Computed values

PBE gives Na2TaNbS6 (P4/m) (under an applied pressure of 6 GPa) a mean atomic volume of 19.3 A^3/atom.